{"compound": "Cs4PbSnSe6", "space_group": "Cm, No. 8", "system": "+2% biaxial strain in the (001) plane", "method": "PBE", "strain-induced change in total energy [meV atom⁻¹]": 1.729, "half-trace of the in-plane stress tensor (compression negative) [GPa]": 0.330}